Simulation summary

Calculations on Ge replacing In near the interface of an amorphous HfO2 layer on amorphous In3GaZn2O8 (0.7 Å deep in the a-In3GaZn2O8 layer measured from interface 2, bonded to 6 O) with HISS (remark: one site in one model; one charge is only metastable; the same calculation in HSE06 missed its lab check) yield an Et − Ev (+1/0), a-In3GaZn2O8 of 4.42 eV.